DFT results

La3Pt4In7 [C2/m, #12] was studied in r2SCAN, where its ħω_p equals 3.10 eV, its square root of the mean-square Fermi velocity equals 4.16 ×10⁵ m/s, its electrical resistivity times electron MFP equals 23.3 ×10⁻¹⁶ Ω m², its minimum plasma frequency equals 2.23 eV, its maximum plasma frequency equals 4.14 eV and its ρ × λ (best axis) equals 14.2 ×10⁻¹⁶ Ω m².
Fr2NaAu2 [C2/c, #15] was studied in r2SCAN, where its ħω_p equals 2.12 eV, its square root of the mean-square Fermi velocity equals 4.34 ×10⁵ m/s, its electrical resistivity times electron MFP equals 49.3 ×10⁻¹⁶ Ω m², its minimum plasma frequency equals 1.73 eV, its maximum plasma frequency equals 2.43 eV and its ρ × λ (best axis) equals 38.5 ×10⁻¹⁶ Ω m².
VRhIr [Cmcm] was studied in r2SCAN, where its ħω_p equals 4.78 eV, its square root of the mean-square Fermi velocity equals 3.51 ×10⁵ m/s, its electrical resistivity times electron MFP equals 8.24 ×10⁻¹⁶ Ω m², its minimum plasma frequency equals 3.69 eV, its maximum plasma frequency equals 6.35 eV and its ρ × λ (best axis) equals 4.84 ×10⁻¹⁶ Ω m².
Within r2SCAN, MgPtSi [Pnma] is found to have a ħω_p of 4.77 eV, a square root of the mean-square Fermi velocity of 7.15 ×10⁵ m/s, an electrical resistivity times electron MFP of 16.7 ×10⁻¹⁶ Ω m², a minimum plasma frequency of 3.03 eV, a maximum plasma frequency of 5.87 eV and a ρ × λ (best axis) of 11.5 ×10⁻¹⁶ Ω m².
Sn3Bi8 [P-1, #2] was studied in r²SCAN+rVV10, where its ħω_p equals 6.14 eV, its square root of the mean-square Fermi velocity equals 9.93 ×10⁵ m/s, its electrical resistivity times electron MFP equals 14.0 ×10⁻¹⁶ Ω m², its minimum plasma frequency equals 5.49 eV, its maximum plasma frequency equals 6.80 eV and its ρ × λ (best axis) equals 11.9 ×10⁻¹⁶ Ω m².
Within r2SCAN, Ta2Pt9In [P4/mmm, #123] is found to have a ħω_p of 2.28 eV, a square root of the mean-square Fermi velocity of 2.37 ×10⁵ m/s, an electrical resistivity times electron MFP of 24.5 ×10⁻¹⁶ Ω m², a minimum plasma frequency of 1.62 eV, a maximum plasma frequency of 2.54 eV and a ρ × λ (best axis) of 19.6 ×10⁻¹⁶ Ω m².
Within r2SCAN, Rh2CuSn2 [Pmma, #51] is found to have a ħω_p of 4.53 eV, a square root of the mean-square Fermi velocity of 5.50 ×10⁵ m/s, an electrical resistivity times electron MFP of 14.0 ×10⁻¹⁶ Ω m², a minimum plasma frequency of 3.38 eV, a maximum plasma frequency of 5.97 eV and a ρ × λ (best axis) of 9.07 ×10⁻¹⁶ Ω m².
Within r2SCAN, Zr2InN [Cmcm, #63] is found to have a ħω_p of 3.58 eV, a square root of the mean-square Fermi velocity of 3.92 ×10⁵ m/s, an electrical resistivity times electron MFP of 16.7 ×10⁻¹⁶ Ω m², a minimum plasma frequency of 3.06 eV, a maximum plasma frequency of 4.06 eV and a ρ × λ (best axis) of 12.6 ×10⁻¹⁶ Ω m².
Within r2SCAN, Sr3Ga2Al4 [C2/m, #12] is found to have a ħω_p of 2.51 eV, a square root of the mean-square Fermi velocity of 4.16 ×10⁵ m/s, an electrical resistivity times electron MFP of 34.8 ×10⁻¹⁶ Ω m², a minimum plasma frequency of 1.99 eV, a maximum plasma frequency of 3.16 eV and a ρ × λ (best axis) of 21.9 ×10⁻¹⁶ Ω m².